Simulation summary

| Formula | System | Functional | Remark | Transition level below conduction band (+1/-1, counting only the hydride at -1) [eV] |
|---|---|---|---|---|
| H at an interstitial site in amorphous InGaZnO4 formed by cooling at 3 K/ps | per-site values, averaged | HSE | a learned potential made the glass; not checked against measurements; the RPA puts such levels lower in energy | -0.94 |